Simulation summary

At the RPBE level, rock-salt LaS (space group Fm-3m) shows a frequency of the q = 0 transverse optical mode of 241 cm^-1.
At the revPBE level, powellite (calcium molybdenum oxide) (remark: the highest polar mode's) shows a frequency of the q = 0 transverse optical mode of 767 cm^-1.
Measurements on AlP (F-43m) find a zone-centre TO phonon of 439 cm⁻¹ (sphalerite, 298 K). At the r2SCAN+rVV10 level, zinc-blende aluminium phosphide (space group No. 216) shows a frequency of the q = 0 transverse optical mode of 442 cm^-1.
At the r2SCAN+D4 level, cubic BZO (remark: the highest polar mode's) shows a frequency of the q = 0 transverse optical mode of 501 cm^-1.
As measured, CaSe (Fm-3m) has a zone-centre TO phonon of 168 cm⁻¹. According to B3LYP, rock-salt CaSe (space group Fm-3m) has a frequency of the q = 0 transverse optical mode of 164 cm^-1.
At the PBE0 level, calcite-type FeBO3 (space group R-3c) (remark: the highest polar mode's) shows a frequency of the q = 0 transverse optical mode of 1229 cm^-1.
According to revPBE, rhombohedral antimony tritelluride (remark: it relaxed far from the starting structure; the highest polar mode's) has a frequency of the q = 0 transverse optical mode of 155 cm^-1.
In experiments on YbTe (Fm-3m), the zone-centre TO phonon is 98 cm⁻¹ (IR). According to r2SCAN+D3, rock-salt ytterbium monotelluride has a frequency of the q = 0 transverse optical mode of 123 cm^-1.
At the BLYP level, scheelite-type barium tungsten oxide (remark: the highest polar mode's) shows a frequency of the q = 0 transverse optical mode of 770 cm^-1.
According to DFT-PBEsol, spinel zinc chromite (remark: the highest polar mode's) has a frequency of the q = 0 transverse optical mode of 603 cm^-1.
Experimentally, ZnTe (F-43m) has a zone-centre TO phonon of 177 cm⁻¹ (300 K). At the r2SCAN+D3 level, cubic zinc telluride shows a frequency of the q = 0 transverse optical mode of 182 cm^-1.
According to DFT-HSE06, honeycomb lithium iridate (remark: the highest polar mode's) has a frequency of the q = 0 transverse optical mode of 602 cm^-1.
According to DFT-r2SCAN, Li2ZrF6 (space group P-31m) (remark: the highest polar mode's) has a frequency of the q = 0 transverse optical mode of 495 cm^-1.